DFT results

hexagonal Ag2 Lu1 (space group #191) / HSE06 / energy of formation -0.22 eV/atom
rhombohedral In2 Pb3 S3 Te3 (space group #160) / rVV10 / energy of formation -0.41 eV/atom
Pt2PbGe2 (space group P63/mmc) / PBEsol / energy of formation -0.35 eV/atom
Zn2SnPbAs2Sb2 (space group P1) / r²SCAN / energy of formation -0.09 eV/atom
triclinic C<sub>16</sub>H<sub>22</sub>Br<sub>6</sub>F<sub>2</sub>N<sub>2</sub>Si (space group #2) / r²SCAN+D3(BJ) / energy of formation -0.37 eV/atom
InGaAl8As4P6 (space group Pm) / TPSS (remark: doubtful: it includes the strain energy of another functional's geometry) / energy of formation -0.50 eV/atom
tetragonal Cs1 Se4 Ta1 Tl2 (space group #121) / optB88-vdW / energy of formation -0.93 eV/atom
orthorhombic Sb2 Se1 Te2 (space group #71) / PBEsol / energy of formation -0.11 eV/atom